DFT results

Calculations on a freestanding sheet of monoclinic vanadium nickel telluride VNi2Te3 (P21/m) (2-layer) with r2SCAN yield a density of states within about 0.2 eV of the Fermi level of 0.562 states/eV per atom.
Calculations on a film with its surfaces parallel to the (100) planes of intermetallic PdAu2Sn6 (around 10 Å in thickness, indices relative to the ordered structure's axes) with HSE06 (remark: doubtful) yield a density of states within about 0.2 eV of the Fermi level of 0.437 states/eV per atom.